Computed values

formula, symmetry, method, result
Na4InRh3O8, R-3m, DFT (r2SCAN), ΔE_hull 15 meV/atom; cohesive energy Ec 4.33 eV per atom; density 6.00 g/cm^3
Cs2GaTiBr6, Immm, hybrid DFT (HSE06), largest absolute integrated magnetization in any Ti atomic sphere 0.88 μB
Ir2In2Ga, Ibam, DFT (r2SCAN), mean imaginary dielectric constant ε₂ due to interband transitions at wavelengths of 800 to 2500 nm 28
SrLaCu4, Pmmm, DFT (r2SCAN), average Sr Bader charge 1.32 e; average La Bader charge 1.45 e; average Cu Bader charge -0.69 e
InGa4Bi, F-43m, DFT (r2SCAN), DOS at the Fermi level (SOC included) 0.46 per eV per atom
BaCoIrGe2, I-4m2, DFT (r2SCAN), average Bader volume of Ba 25.9 Å^3; average Bader volume of Co 14.1 Å^3; average Bader volume of Ir 22.6 Å^3; average Bader volume of Ge 20.3 Å^3
Np4PuS10, I4/m, DFT (r2SCAN), average Np Bader charge 2.08 e; average Pu Bader charge 1.99 e; average S Bader charge -1.03 e
Mg4Pd5Pt4, I4/m, DFT (r2SCAN), DOS at the Fermi level (SOC included) 0.53 per eV per atom
SrU2S6, P-31m, r²SCAN+rVV10, magnetic moment 0.00 μB/atom
NdNiGe2, Cmcm, DFT (r2SCAN), electron occupation of the 5d subshell per neodymium atom 2.3; barycentre of the filled part of the Nd 5d band referenced to the Fermi energy -2.69 eV; electron occupation of the 3d subshell per nickel atom 8.9; barycentre of the filled part of the Ni 3d band referenced to the Fermi energy -2.28 eV; electron occupation of the 4s subshell per germanium atom 1.4; barycentre of the filled part of the Ge 4s band referenced to the Fermi energy -9.03 eV
C12H12Fe2O8S2, P-1, r²SCAN+rVV10, calculated minimum direct band gap 2.69 eV
Pd6Ge2As, P-62m, DFT (r2SCAN), average Bader volume of Pd 16.0 Å^3; average Bader volume of Ge 13.5 Å^3; average Bader volume of As 13.9 Å^3
Mg2Zn2In, P4/mbm, DFT (r2SCAN), "plasma energy 7.15 eV; vF,rms 10.8 ×10⁵ m/s; figure of merit ρ0λ 11.2 ×10⁻¹⁶ Ω m²; smallest intraband plasma frequency 6.31 eV; max. plasma freq. 8.58 eV; resistivity × MFP along the best axis 8.35 ×10⁻¹⁶ Ω m²"
Hf2CoRu5B2, P4/mbm, DFT (r2SCAN), average Bader volume of Hf 12.0 Å^3; average Bader volume of Co 11.4 Å^3; average Bader volume of Ru 15.9 Å^3; average Bader volume of B 7.6 Å^3
NaBeF3, C2/c, DFT (r2SCAN), average Bader volume of Na 8.1 Å^3; average Bader volume of Be 1.3 Å^3; average Bader volume of F 15.3 Å^3
Bi, Cmmm, r²SCAN+rVV10, Im ε_inter at ħω = 3 eV 0.80; Im ε_inter at ħω = 5 eV 0.34